Simulation summary

r2SCAN with the RPA's correction predicts that the neutral Zn vacancy in tetragonal TaRh₄Zn₃ (P4/mmm, no. 123) has a RPA-corrected E_f(V_Zn) of 2.48 eV. r2SCAN+rVV10 with the RPA's correction gives the neutral Zn vacancy in chalcopyrite ZnGeAs₂ a RPA-corrected E_f(V_Zn) of 2.15 eV.